Formula; Symmetry; Functional; Mean electron effective mass [m_e]
bismuth trifluoride; #194; r²SCAN; 2.15